Compound; Space group; Case; Theory; Remark; Result; lab value
NaO3Ru; P2_1/m, no. 11; -; PBEsol; doubtful: two programs disagree under PBEsol; spin polarization near E_F 56.76 %; -
AgNi3; Pm-3m, no. 221; -; SCAN; -; "spin polarization near E_F -72.11 %; largest local spin magnetic moment μ_spin 0.727 μ_B"; -
DyAgCu4; F-43m; -1% biaxial strain in the (111) plane; r²SCAN; -; "spin polarization near E_F -60.74 %; largest local spin magnetic moment μ_spin 4.658 μ_B"; -
CaO6Rh2; P-31m, no. 162; on the lattice of SrRh2O6; SCAN; -; "spin polarization near E_F -99.59 %; largest local spin magnetic moment μ_spin 0.916 μ_B"; -
MoNi2Te6; C2/m, no. 12; -; rVV10; not the ground state; spin polarization near E_F -9.82 %; -
RuAg2Cu3; P3m1; -; WC; doubtful; spin polarization near E_F 0.63 %; -
Ac2FeNaSe6; Fm-3m, no. 225; -; BEEF-vdW; doubtful; spin polarization near E_F -52.05 %; -
VBr3; C2/m; on the lattice of VCl3; r2SCAN+D3(BJ); -; "spin polarization near E_F 100 %; largest local spin magnetic moment μ_spin 1.871 μ_B"; -
CrCuPt6; Fm-3m, no. 225; at 2 GPa; PBEsol; -; "spin polarization near E_F 20.59 %; largest local spin magnetic moment μ_spin 2.356 μ_B"; -
CuAl2-type iron digermanide; -; -; rVV10; -; "spin polarization near E_F -12.56 %; largest local spin magnetic moment μ_spin 1.280 μ_B"; ordered moment 1 μB (for Fe, 4.2 K, approximate)
ordered EuRhAl4Si0.5Ge1.5; I4mm, no. 107; at 8 GPa; r²SCAN; doubtful; spin polarization near E_F 56.16 %; -
K3NiO2; P4_2/mnm, no. 136; -2% biaxial strain in the (110) plane; PBEsol; -; "spin polarization near E_F -98.10 %; largest local spin magnetic moment μ_spin 0.754 μ_B; strain-induced change in total energy 4.225 meV per atom; ⟨σ_∥⟩ (tension positive) -1.585 GPa"; -
Al3Cu2Eu; P6/mmm, no. 191; -; HSE06; -; "spin polarization near E_F 2.27 %; largest local spin magnetic moment μ_spin 6.901 μ_B"; -
Al6Cr6Mn; Immm, no. 71; -; LDA (VWN); doubtful; spin polarization near E_F 7.02 %; -
CaFeO2; P4/mmm; at 4 GPa; r²SCAN; -; "spin polarization near E_F -65.07 %; largest local spin magnetic moment μ_spin 3.290 μ_B"; -
AgB2Cl8Ni; P-3m1, no. 164; -; vdW-DF-C09; -; "spin polarization near E_F -99.78 %; largest local spin magnetic moment μ_spin 0.887 μ_B"; -
CoY3Zn2; P4/mmm, no. 123; -; MS-B86bl; -; "spin polarization near E_F -9.90 %; largest local spin magnetic moment μ_spin 1.459 μ_B"; -
PuSe (plutonium monoselenide); Pm-3m, no. 221; -; PBEsol; -; "spin polarization near E_F 92.59 %; largest local spin magnetic moment μ_spin 5.273 μ_B"; -
Hf5Fe4Al; P4/mmm; -; PBEsol; doubtful; spin polarization near E_F 44.84 %; -
Co6Mn5Si; Immm, no. 71; +3% biaxial strain in the (001) plane; PBEsol; -; "spin polarization near E_F 68.25 %; largest local spin magnetic moment μ_spin 2.754 μ_B; ⟨σ_∥⟩ (tension positive) 11.59 GPa"; -
Ag2Cu2O3; I4_1/amd, no. 141; at 6 GPa; WC; -; spin polarization near E_F 3.61 %; -
Ni6CuAu; P2/m; -; r²SCAN; -; "spin polarization near E_F -64.43 %; largest local spin magnetic moment μ_spin 0.694 μ_B"; -
Mn5Co6Zn; Cmmm; -; PBEsol; -; "spin polarization near E_F 63.90 %; largest local spin magnetic moment μ_spin 2.744 μ_B"; -
Sc3CoZn2; P4/mmm; -; PBEsol; -; spin polarization near E_F 2.72 %; -
Te5Ti; Cmmm, no. 65; -; PBEsol; -; "spin polarization near E_F 26.61 %; largest local spin magnetic moment μ_spin 0.594 μ_B"; -
V2CoNiSi2; P-4m2; +1% biaxial strain in the (001) plane, other dimensions held; optB88-vdW; doubtful; spin polarization near E_F 45.45 %; -
Co2Ge2U; I4/mmm, no. 139; -; PBEsol; -; spin polarization near E_F 68.05 %; -
Br6Cs2KV; Fm-3m, no. 225; spins ferromagnetic; MS2; -; "spin polarization near E_F 99.95 %; largest local spin magnetic moment μ_spin 1.870 μ_B"; -
Na2S4ScTi; P2/m, no. 10; -; PBEsol; -; "spin polarization near E_F 42.48 %; largest local spin magnetic moment μ_spin 0.520 μ_B"; -
Rb2MoWCl12; R-3m; +3% biaxial strain in the (0001) plane; r²SCAN; -; "spin polarization near E_F 88.69 %; largest local spin magnetic moment μ_spin 1.230 μ_B"; -
Bi2CeNi2Sc; P-4m2, no. 115; -; PBEsol; -; "spin polarization near E_F 76.51 %; largest local spin magnetic moment μ_spin 0.677 μ_B"; -
BaO8V3; C2/m, no. 12; +2% biaxial strain in the (001) plane, other dimensions held; BEEF-vdW; -; "spin polarization near E_F 90.74 %; largest local spin magnetic moment μ_spin 0.868 μ_B"; -